First-principles data

When S on Si's site in zinc-blende SiGe (F-43m) (an ordered alloy, charge +1, spin 1/2, about Td symmetry, nucleus: S with 4 Ge at 2.51 Å, part of the defect, 2.51 Å from the atom with the most spin) is calculated with HSE06, the ³³S NQCC is 0.00 MHz, the spin-up minus spin-down electron count in the atom's Voronoi cell is 0.045 electrons, the local s-channel spin population (PAW-sphere projection) is 0.066 electrons, the PAW-sphere p spin population of the atom is -0.025 electrons and the d-projected spin magnetization within the atom's PAW sphere is 0.001 electrons.